First-principles data

Calculations on Mn2HgC (R-3m, #166) with LDA yield a DOS within ~0.2 eV of EF of 0.591 states/eV per atom, an average band velocity magnitude at EF of 2.559 10⁵ m/s, a DOS spin polarization near EF of -40.46 % and a largest atomic spin magnetic moment of 2.147 μB.